Computed values

| compound | space group | system | functional | remark | result |
|---|---|---|---|---|---|
| La2ZrPd9 | #123 | neutral Zr_{La} defect, 24-atom cell, μi = μi(pure element) | vdW-DF-cx | doubtful: it includes the strain energy of another functional's geometry | formation energy 0.16 eV |
| Au5Ag5Sn2 | #12 | - | r²SCAN | - | lattice constant a 12.93 Å; lattice constant b 4.143 Å; c-axis lattice parameter 9.318 Å |
| Au3In4Sb2 | #156 | neutral In_{i} defect, supercell size: 36 atoms | HSE06 | - | average DOS within approximately ±0.4 eV of the Fermi level 0.279 states/eV per atom |
| Cr2Se2ClI | #25 | - | LDA | - | largest atomic spin magnetic moment 3.346 μ_B |
| ZrNbMoN3 | #164 | Ti_{Mo} defect, on 1 of 8 sublattice sites | PBEsol | - | average DOS within approximately ±0.4 eV of the Fermi level 0.381 states/eV per atom |
| NbCo2 | #227 | Cr_{Nb} defect, on 1 of 8 sublattice sites | r²SCAN | doubtful | total spin magnetic moment of the cell 29.26 μ_B |
| Ga2GeS | #122 | As_{Ge} defect, on 1 of 8 sublattice sites | LDA | - | computed max. energy gap near EF 0.535 eV; computed E_gap (HOMO-LUMO) 0.000 eV |
| Co7Pd2Ni | #156 | Cu_{Co} defect (site 4 of 7), dopant: Cu, 14.3% | vdW-DF | - | average DOS within approximately ±0.4 eV of the Fermi level 0.960 states/eV per atom; spin polarization near EF -61.64 %; total spin magnetic moment of the cell 11.08 μ_B; largest atomic spin magnetic moment 1.742 μ_B |
| Au2CuSn | R3m | Pt substituting for Au (10-fold site), 1 in 16 | r2SCAN+SOC | doubtful: it includes the strain energy of another functional's geometry | substitution energy -0.50 eV |
| Zr2Ni7 | #12 | - | PBEsol | - | average DOS within approximately ±0.2 eV of the Fermi level 0.853 states/eV per atom |
| KAu2AsO4 | #121 | - | HSE06 | - | computed energy gap 0.00 eV |
| Ga4Al3N7 | #8 | In_{Ga} defect (site 4 of 4), on 1 of 8 sublattice sites | PBEsol | - | computed max. energy gap near EF 2.262 eV; computed E_gap (HOMO-LUMO) 2.262 eV |
| Ni2BiS | #51 | 2D sheet, N = 2 layers | LDA | - | E_vac − EF 4.32 eV |
| α-vanadium(V) oxide | #59 | Mg_{V} defect, dopant: Mg, 12.5% | PBEsol | doubtful: the cell's symmetry or starting geometry may have kept it from a lower structure | total spin magnetic moment of the cell 3 μ_B; largest atomic spin magnetic moment 1.694 μ_B |
| In2Ga2S3Se | #8 | 2D sheet, N = 2 layers | EV93 | doubtful | ionization potential 5.77 eV |
| A15 Ti3Au | - | Ag_{Ti} defect, on 1 of 24 sublattice sites | r²SCAN | - | lattice constant a 5.089 Å; average of the 14 shortest interatomic distances from the doping site 2.973 Å; relative change in volume per atom 0.298 % |